Calculated properties

DFT (PBE) gives selenium (Se) (space group #221) a bulk modulus of 67 GPa. Measurements on Se (hexagonal, P3121) find a bulk modulus of 9.1 GPa (298 K).